Simulation summary

Cl1 Cs8 Ga11 [R-3c, rhombohedral] by r2SCAN meta-GGA → formation enthalpy -0.4 eV atom⁻¹
Au1 Po1 Rb3 [P63/m, hexagonal] by r2SCAN+rVV10 → formation enthalpy -0.7 eV atom⁻¹